DFT (r2SCAN) run on Cu9Be4AuSi4B2S20 in I-4 finished: rigidity modulus = 47 GPa, E = 122 GPa
hybrid DFT (HSE06) run on BaAg2(O2)Br2 in #139 finished: theoretical energy band gap = 2.09 eV
DFT (r2SCAN) run on ZnGeTeO6 in #150 finished: atomic volume = 10.5 Å³ per atom
DFT (r2SCAN) run on Cs2SrGeO4 in P21/m finished: atomic volume = 20.9 Å³ per atom
DFT (r2SCAN) run on Mg4B6O13 (211) in #217 finished: surface energy = 1.46 J/m2
DFT (r2SCAN) run on Mg3B4O in #160 finished: atomic volume = 9.9 Å³ per atom
DFT (r2SCAN) run on Mn7Co (310) in #229 finished: surface energy = 1.81 J/m2
hybrid DFT (HSE06) run on PbYBiZrO6 in #13 finished: theoretical minimum direct band gap = 3.05 eV
DFT (r2SCAN) run on Zr3GeB4 in #187 finished: density = 6.43 g/cm³, energy relative to competing phases = 68 meV atom⁻¹, cohesive energy of the solid = 6.66 eV atom⁻¹, DOS at the Fermi level = 0.20 per eV per atom
AMSET (on r2SCAN's bands) run on Pd2P3S in #15, wavelength: 630, thickness: 600, diameter: 10, bias: 0.5, gap: HSE06, bands: semilocal finished: electron drift mobility in the photodiode = 299.1 cm² V⁻¹ s⁻¹, photodiode hole mobility μh = 62.2 cm² V⁻¹ s⁻¹
r2SCAN+rVV10 run on Li6Sn4S5 in #12 finished: total magnetic moment per atom = 0.00 μB/atom
DFT (r2SCAN) run on Nb6AuIn in #200 finished: total magnetic moment per atom = 0.00 μB/atom
isotropic Eliashberg theory in PBEsol run on Ti3VMoC5 in #160 finished: isotropic Migdal–Eliashberg critical temperature = 3.4 K
Boltzmann equation in r2SCAN, with Au's mass set to 107.9 run on Zn2AuGaTe4 in I-42m, temperature: 300, mass of: Au, mass: 107.9 finished: wave-like tunneling fraction of the lattice thermal conductivity at 300 K from the Boltzmann transport equation in r2SCAN with the mass of one element altered = 5.06 %, 4-phonon to total scattering rate ratio τ_4ph⁻¹/τ_tot⁻¹ for heat-carrying modes with one element's mass rescaled (phonon BTE, r2SCAN, 300 K) = 27.4 %, κ-weighted median phonon MFP at 300 K with mass substitution on one element (Boltzmann transport, r2SCAN meta-GGA) = 53.4 nm, a-axis lattice thermal conductivity κ_lat at 300 K with mass substitution on one element (r2SCAN, phonon BTE) = 2.07 W m-1 K-1, b-axis lattice thermal conductivity at 300 K (BTE, r2SCAN) with the atomic mass of one element changed = 2.07 W m-1 K-1, phonon thermal conductivity in the c direction at 300 K from the BTE with r2SCAN force constants and one element assigned a different mass = 1.76 W m-1 K-1
DFT (r2SCAN) run on ordered Mg0.5Cd0.5 in #123, spin-orbit: if heavy finished: ρph(300 K) along the best-conducting direction (r2SCAN, SOC-corrected where applicable) = 5.02 micro-ohm cm, ρ_max/ρ_min over directions (r2SCAN, SOC-corrected where applicable) = 1.14, r2SCAN Ziman electron-phonon resistivity at 77 K, SOC-corrected where applicable = 1.12 micro-ohm cm, d ln ρe-ph/dT at T = 300 K (r2SCAN, SOC-corrected where applicable) = 0.347 % per K, r2SCAN Drude scattering time τ of electrons at 300 K, including any SOC correction = 11.5 fs, bare plasma frequency from the r2SCAN functional, after any correction for spin-orbit effects = 8.83 eV
r2SCAN+U run on K2CuOsO6 in #139 finished: total magnetic moment per atom = 0.00 μB/atom
DFT (r2SCAN) run on ScSi in Pnma finished: rigidity modulus = 80 GPa, E = 193 GPa
r2SCAN+rVV10 run on ordered BiSbTe0.5Se2.5S in #8 finished: theoretical energy band gap = 0.84 eV
r2SCAN+rVV10 run on Li3ScMo2Ir6 in #164 finished: bulk modulus K = 222 GPa
the Bethe-Salpeter equation (on r2SCAN's bands) run on CrKr2F10 in R-3m finished: BSE binding energy of the lowest singlet exciton = 2.023 eV, energy of the first bright exciton relative to the lowest singlet exciton = 426 meV, splitting between the lowest singlet and the first non-dark singlet = 426 meV, total oscillator strength of the lowest bright exciton = 0.13 per nm³, lowest bright exciton oscillator strength for optimally polarised light = 0.2 per nm³, exciton singlet–triplet splitting = 603.8 meV
DD-r2SCANH with spin-orbit coupling run on ordered Mg0.5Zn0.5O in #26 finished: smallest vertical gap relative to the band gap Eg, both from DD-r2SCANH = 0.00 eV
r2SCAN+rVV10 run on TiRuP in P-62m, (20-21) surface finished: surface energy = 2.17 J/m2
r2SCAN+rVV10 run on Ni2Rh2Ir in #12 (remark: the magnetic order is undecided) finished: maximum atomic magnetic moment μ_max = 0.37 μ_B, net magnetization = 0.18 T, absolute DOS spin polarization at EF = 8 %, lowest energy among non-FM spin configurations, referenced to FM = 0.0 meV per magnetic atom
DFT (r2SCAN) run on MgPb2 in P-3m1 finished: density = 8.62 g/cm³, energy relative to competing phases = 83 meV atom⁻¹, cohesive energy of the solid = 2.45 eV atom⁻¹, DOS at the Fermi level = 0.50 per eV per atom
hybrid DFT (HSE06) run on MgPtO3 in P21/c finished: theoretical minimum direct band gap = 3.58 eV
DFT (r2SCAN) run on Be6GeO8 in #121 finished: density = 3.62 g/cm³, energy relative to competing phases = 64 meV atom⁻¹, cohesive energy of the solid = 5.98 eV atom⁻¹
DFT (r2SCAN) run on Pb2Sb2Si2O9 in #14 finished: atomic volume = 17.8 Å³ per atom
r2SCANh run on TiPoO4 in #15 finished: total magnetic moment per atom = 0.00 μB/atom
DFT (r2SCAN) run on InBS2 in I4/mcm finished: theoretical Kane parameter Ep for the transition across the lowest direct bandgap = 0.00 eV
DFT (r2SCAN) run on ZrN in P63/mmc, (10-11) surface finished: vacuum work function = 3.07 eV [measured: ZrN (Fm-3m): work function = 3.9 eV]
Eliashberg theory (on r2SCAN's linear response, with PBEsol's spin-orbit correction) run on Heusler ScNi2Sn in Fm-3m finished: λ⟨ω²⟩ (r2SCAN, with any SOC correction) = 91 meV², ω_log (r2SCAN, with any SOC correction) = 11.9 meV
DFT (r2SCAN) run on Al3Ti4Ta2NbO20 in #12 finished: density = 4.90 g/cm³, energy relative to competing phases = 16 meV atom⁻¹, cohesive energy of the solid = 6.84 eV atom⁻¹